DFT results

According to ωB97X-D3(BJ), the entrance-channel complex of HfI₄(g) + Si(O)(OSiH₃)₂(g) → Hf(OSiI(OSiH₃)₂)I3(g) (singlet; second reactant: a molecular model of a silanone, which is an Si=O; surface modeled: silica) has a Mayer bond order of the extra hafnium–oxygen bond connecting the two reactant fragments of 0.47 and a Hirshfeld charge of the first reactant fragment of 0.17 e.